DFT results

r2SCAN meta-GGA run on Pt2MnGa (Fm-3m), on the lattice of Ni2MnGa finished: magnetization M = 1.0 μB/atom
PBEsol+SOC run on Ti2PtAl3 (P63/mmc), +3% biaxial strain in the (0001) plane (remark: doubtful) finished: magnetization M = 0.2 μB/atom